{"formula": "BiIrO3", "sg": "P3m1", "case": "no spin", "xc": "r2SCAN+rVV10", "atomic volume [Å³ per atom]": 13.2}
{"formula": "cubic sodium tungsten bronze (NaWO3)", "xc": "r2SCAN", "density ρ [g/cc]": 7.27, "energy above the lowest-energy combination of other phases [meV atom⁻¹]": 4, "cohesion energy [eV per atom]": 5.80, "N(E_F) [per eV per atom]": 0.19}
{"formula": "trigonal Sc3Ni5Cu7Cd3", "sg": "No. 156", "xc": "r2SCAN+rVV10", "atomic volume [Å³ per atom]": 13.6}
{"formula": "cubic ZrNbFe4", "sg": "No. 216", "xc": "r2SCAN+rVV10", "net magnetic moment μ [μ_B/atom]": 1.25}